HSE gives a complex of Si at the Hf position and Y at the Hf position in ferroelectric orthorhombic hafnia (energetically preferred configuration in each charge state) (remark: the pair may not be bound; not checked against measurements) a ΔE_form at ε_vol = -1.5% (hydrostatic), q = -3, EF at VBM of 338 meV, a ΔE_form at ε_vol = +1.5% (hydrostatic), q = -3, EF at VBM of -324 meV, an E_form(ε_biax = -2%) − E_form(ε_biax = 0), (001) plane, q = -3, EF = EV of 603 meV, an E_form(ε_biax = +2%) − E_form(ε_biax = 0), (001) plane, q = -3, EF = EV of -715 meV, a ΔEf (q = -3, EF = E_VBM) at -1% strain under uniaxial stress along [100] of 52 meV and a ΔEf (q = -3, EF = E_VBM) at +1% strain under uniaxial stress along [100] of -70 meV.
HSE gives a complex of S at the C position and a F interstitial defect in 4H-silicon carbide (energetically preferred configuration in each charge state) (remark: not checked against measurements) a ΔE_form at ε_vol = -1.5% (hydrostatic), q = -1, EF at VBM of 402 meV, a ΔE_form at ε_vol = +1.5% (hydrostatic), q = -1, EF at VBM of -393 meV, an E_form(ε_biax = +2%) − E_form(ε_biax = 0), (001) plane, q = -1, EF = EV of -1080 meV, a change in defect formation energy at -1% strain under uniaxial stress along [100] for charge state -1, most favorable orientation, Fermi level at the VBM of 101 meV and a change in defect formation energy at +1% strain under uniaxial stress along [100] for charge state -1, most favorable orientation, Fermi level at the VBM of -245 meV.
HSE predicts that Ca on Ga's site next to Sn on Ga's site in wurtzite GaN (P63mc) (in its lowest form at each charge) (remark: not checked against measurements) has a ΔE_form at ε_vol = -1.5% (hydrostatic), q = +1, EF at VBM of 329 meV, a ΔE_form at ε_vol = +1.5% (hydrostatic), q = +1, EF at VBM of -321 meV, an E_form(ε_biax = -2%) − E_form(ε_biax = 0), (001) plane, q = +1, EF = EV of 816 meV, an E_form(ε_biax = +2%) − E_form(ε_biax = 0), (001) plane, q = +1, EF = EV of -686 meV, a change in defect formation energy at -1% strain under uniaxial stress along [100] for charge state +1, most favorable orientation, Fermi level at the VBM of 169 meV and a change in defect formation energy at +1% strain under uniaxial stress along [100] for charge state +1, most favorable orientation, Fermi level at the VBM of -110 meV.
HSE predicts that a complex of antisite As on the Ga sublattice and C at the As position in gallium arsenide (GaAs) (energetically preferred configuration in each charge state) has a ΔE^f (q = 0, hydrostatic, ΔV/V0 = -1.5%) of -149 meV, a ΔE^f (q = 0, hydrostatic, ΔV/V0 = +1.5%) of 142 meV, an E_f(ε) − E_f(0) for charge state q = 0, biaxial strain ε = -2% in the (001) plane, most favorable orientation of -245 meV, an E_f(ε) − E_f(0) for charge state q = 0, biaxial strain ε = +2% in the (001) plane, most favorable orientation of 201 meV, a formation enthalpy change of the defect in charge state 0 with uniaxial loading along [110] to -1% strain, preferred orientation of -63 meV and a formation enthalpy change of the defect in charge state 0 with uniaxial loading along [110] to +1% strain, preferred orientation of 49 meV.
HSE gives a complex of Ge at the Al position and Y at the Al position in α-aluminum oxide (#167) (energetically preferred configuration in each charge state) (remark: not checked against measurements) a ΔE_form at ε_vol = -1.5% (hydrostatic), q = +1, EF at VBM of 340 meV, a ΔE_form at ε_vol = +1.5% (hydrostatic), q = +1, EF at VBM of -332 meV, an E_form(ε_biax = -2%) − E_form(ε_biax = 0), (001) plane, q = +1, EF = EV of 1023 meV, an E_form(ε_biax = +2%) − E_form(ε_biax = 0), (001) plane, q = +1, EF = EV of -747 meV, a change in defect formation energy at -1% strain under uniaxial stress along [100] for charge state +1, most favorable orientation, Fermi level at the VBM of 175 meV and a change in defect formation energy at +1% strain under uniaxial stress along [100] for charge state +1, most favorable orientation, Fermi level at the VBM of -135 meV.
HSE predicts that a complex of F at the O position and S at the O position in alpha-quartz silica (#154) (energetically preferred configuration in each charge state) (remark: not checked against measurements) has a ΔE_form at ε_vol = -1.5% (hydrostatic), q = -1, EF at VBM of 51 meV, a ΔE_form at ε_vol = +1.5% (hydrostatic), q = -1, EF at VBM of -43 meV, an E_form(ε_biax = -2%) − E_form(ε_biax = 0), (001) plane, q = -1, EF = EV of 170 meV, an E_form(ε_biax = +2%) − E_form(ε_biax = 0), (001) plane, q = -1, EF = EV of -102 meV, a change in defect formation energy at -1% strain under uniaxial stress along [100] for charge state -1, most favorable orientation, Fermi level at the VBM of 24 meV and a change in defect formation energy at +1% strain under uniaxial stress along [100] for charge state -1, most favorable orientation, Fermi level at the VBM of -61 meV.
HSE predicts that a complex of Be at the Al position and Be at the Al position in aluminum arsenide (AlAs) (energetically preferred configuration in each charge state) (remark: not checked against measurements) has a ΔE_form at ε_vol = -1.5% (hydrostatic), q = -1, EF at VBM of -153 meV, a ΔE_form at ε_vol = +1.5% (hydrostatic), q = -1, EF at VBM of 135 meV, a strain-induced change in formation energy of the defect in charge state -1 with the Fermi level at the valence band maximum, most favourable orientation, (001) biaxial strain of -2% of -367 meV, a change in defect formation energy at -1% strain under uniaxial stress along [110] for charge state -1, most favorable orientation, Fermi level at the VBM of -154 meV and a change in defect formation energy at +1% strain under uniaxial stress along [110] for charge state -1, most favorable orientation, Fermi level at the VBM of 3 meV.
HSE gives S on O's site next to Zn on Ga's site in β-Ga2O3 (C2/m) (in its lowest form at each charge) (remark: not checked against measurements) a ΔE_form at ε_vol = -1.5% (hydrostatic), q = +1, EF at VBM of 214 meV, a ΔE_form at ε_vol = +1.5% (hydrostatic), q = +1, EF at VBM of -215 meV, an E_form(ε_biax = -2%) − E_form(ε_biax = 0), (001) plane, q = +1, EF = EV of 276 meV, an E_form(ε_biax = +2%) − E_form(ε_biax = 0), (001) plane, q = +1, EF = EV of -187 meV, a ΔEf (q = +1, EF = E_VBM) at -1% strain under uniaxial stress along [100] of -17 meV and a ΔEf (q = +1, EF = E_VBM) at +1% strain under uniaxial stress along [100] of 19 meV.
HSE gives a complex of a substitutional S atom and a substitutional Te atom in silicon (Si) (energetically preferred configuration in each charge state) a ΔE^f (q = 0, hydrostatic, ΔV/V0 = -1.5%) of 89 meV, a ΔE^f (q = 0, hydrostatic, ΔV/V0 = +1.5%) of -91 meV, an E_f(ε) − E_f(0) for charge state q = 0, biaxial strain ε = -2% in the (001) plane, most favorable orientation of -6 meV and a formation enthalpy change of the defect in charge state 0 with uniaxial loading along [110] to -1% strain, preferred orientation of -11 meV.
HSE predicts that Ge on Zr's site next to Nb on Zr's site in monoclinic ZrO2 (P21/c) (in its lowest form at each charge) (remark: not checked against measurements) has a ΔE_form at ε_vol = -1.5% (hydrostatic), q = +1, EF at VBM of -152 meV, a ΔE_form at ε_vol = +1.5% (hydrostatic), q = +1, EF at VBM of 127 meV, an E_form(ε_biax = -2%) − E_form(ε_biax = 0), (001) plane, q = +1, EF = EV of -730 meV, an E_form(ε_biax = +2%) − E_form(ε_biax = 0), (001) plane, q = +1, EF = EV of 482 meV, a ΔEf (q = +1, EF = E_VBM) at -1% strain under uniaxial stress along [100] of -100 meV and a ΔEf (q = +1, EF = E_VBM) at +1% strain under uniaxial stress along [100] of 102 meV.
HSE predicts that Na at the Cu position in cuprite copper(I) oxide (energetically preferred configuration in each charge state) (remark: not checked against measurements) has a ΔE^f (q = 0, hydrostatic, ΔV/V0 = -1.5%) of 81 meV, a ΔE^f (q = 0, hydrostatic, ΔV/V0 = +1.5%) of -82 meV, an E_f(ε) − E_f(0) for charge state q = 0, biaxial strain ε = -2% in the (001) plane, most favorable orientation of 28 meV, an E_f(ε) − E_f(0) for charge state q = 0, biaxial strain ε = +2% in the (001) plane, most favorable orientation of -39 meV, a formation enthalpy change of the defect in charge state 0 with uniaxial loading along [110] to -1% strain, preferred orientation of -5 meV and a formation enthalpy change of the defect in charge state 0 with uniaxial loading along [110] to +1% strain, preferred orientation of -16 meV.